DFT results

PBE run on NaLiTaNbO6 [#146] (remark: doubtful) finished: effective mass of electrons = 3.04 mₑ
r2SCAN run on ordered Ga0.4In0.6As [#8], neutral V_Ga center (site 2 of 2), 40-atom cell, from the pure elements (remark: doubtful) finished: defect formation enthalpy ΔH_f = 3.5 eV
LDA (VWN) run on Sc2InN3 [I4/mmm], (110) surface, 6.7 Å film finished: computed band gap E_g = 1.4 eV
WC run on rutile HfO2 (001), 8.0 Å film finished: ionization energy = 5.2 eV
PBEsol run on Hf2TaNbWC5 [#8] finished: ΔE_f = -0.7 eV atom⁻¹
SevenNet-l3i5+D3(BJ) (machine-learned potential) run on InAlO3 [#74] finished: cell volume per atom = 10 Å^3/atom
r2SCAN run on K3TaO8 [#121], neutral V_K center (4-fold site), 24-atom cell finished: net μ_spin per cell = 0.999 Bohr magnetons, maximum site-projected spin moment = 0.109 Bohr magnetons
SevenNet-l3i5 (machine-learned potential) run on Ge5SSeTe3 (010) [#8], 8.2 Å film finished: surface energy γ = 0.2 J/m^2
HSE06@PBE run on Ga2AlNP2 [Imm2] finished: computed direct band gap = 1.160 eV
LDA run on TiSnSe2Te2 [#6], free-standing 2D crystal, 1 layer finished: electronic DOS in a window of about ±0.2 eV centered on the Fermi energy = 0.285 states/eV per atom
PW91 run on Mo2C [Pbcn], B substituting for C, 25% B finished: electronic DOS in a window of about ±0.4 eV centered on the Fermi energy = 0.545 states/eV per atom
PBEsol run on NiGe, thin film exposing the (001) face, about 9 Å thick, with Al for the outermost Ge (remark: doubtful) finished: electronic DOS in a window of about ±0.2 eV centered on the Fermi energy = 0.459 states/eV per atom